DFT results

tetragonal Hf4FeNi [#123]
functional: HSE12
remark: without LO-TO splitting
highest zone-center phonon: 213 cm⁻¹

cubic NbMn4In [#216]
functional: MACE-MPA-0 (machine-learned potential)
volume: 13.6 Å³ per atom

rhombohedral Be5STe4 [#160], +2% biaxial strain in the (10-10) plane
functional: r2SCAN
energy relative to the unstrained cell: 7.174 meV/atom
mean in-plane stress, positive in tension: 2.657 GPa

trigonal Sc2CF2 [#164]
functional: HSE06
remark: doubtful
hole mass (harmonic mean over directions): 1.029 m_e

monoclinic Mg5TaO6 [#12]
functional: BLYP
remark: doubtful: a missing or small moment may come from starting with too little spin, or none
volume: 10.5 Å³ per atom

K2TlInCl8 [I-4], at 2 GPa
functional: r2SCAN
volume: 27.6 Å³ per atom

NaAgSe [Cmme]
functional: HSE06
electron effective mass: 0.40 electron masses

rhombohedral MgZr2C [#166], on the lattice of MgTi2C
functional: PBEsol
density of states within about 0.2 eV of the Fermi level: 0.366 states/eV per atom
mean Fermi velocity: 3.403 10⁵ m/s
Drude plasma energy (mean over directions): 3.130 eV
Drude plasma energy (along c): 2.492 eV
resistivity times mean free path, ρλ (mean over directions): 22.55 10⁻¹⁶ Ω m²
resistivity times mean free path, ρλ (in the basal plane): 19.54 10⁻¹⁶ Ω m²